Computed values

Compound; Case; Functional; Remark; IR intensity per cell from the dynamic dipole normal to the surface [km/mol]
β-Si₃N₄(0001) surface terminated with 6.0 NH₂ and 6.0 NH per nm²; band of the free N-H stretch of weakly hydrogen-bonded NH2 bonded to Si (one mode per cell) at the reacting site before the step N-HfCl2(NH2)* + NH3 → N-HfCl(NH2)2* + HCl (earlier: HfCl4 binds at N-H and loses Cl as HCl, then NH3 replaces the grafted group's Cl with NH2, releasing HCl), 1.5 nm² surface cell; DFT (PBEsol); not checked against measurements; 2.0
otherwise clean Si(001)-2×1, with its top layer of Ge; band of the bend of GeH bonded to Ge and two Si (2 modes per cell) at the reacting site after the step SiH2* → SiH* + H* (bridging neighbouring atoms of two dimers in one row (Ge and Ge)), 2.4 nm² cell; rev-vdW-DF2; "not checked against measurements; the product may have lower forms"; 0.0